Computed values

compound & symmetry & system & functional & remark & formation enthalpy [eV atom⁻¹] \\
\hline
RuNiPtGa & F-43m, no. 216 & - & RPA@PBEsol & doubtful: it includes the strain energy of another functional's geometry & -0.08 \\
Li2C2N2SeS & P1 & P1 order with 67% unlike pairs & SevenNet-0 (machine-learned potential) & - & -0.37 \\